First-principles data

Hf2WV2Se10 (P-3m1) by LDA (remark: doubtful) -> bulk modulus 45 GPa
Ca₄Al₂Ge₂AsP (Pm) by MACE-MPA-0 (machine-learned potential) -> lowest optical phonon at the zone centre (negative if imaginary) 58.27 cm⁻¹